When rock-salt BaSe [Fm-3m] (at 1 GPa) is calculated with PBE+D3(BJ), the harmonic mean of the directional hole effective masses is 0.455 mₑ. We ran GLLB-SC on beta-LiGaO2 and found that its harmonic mean of the directional hole effective masses is 1.313 mₑ. When Au2AsPO8 [C2] is calculated with DFT-PBEsol, the harmonic mean of the directional hole effective masses is 2.492 mₑ. When hexagonal BN (+2% (0001) biaxial strain) is calculated with optB88-vdW (remark: doubtful), the harmonic mean of the directional hole effective masses is 0.977 mₑ.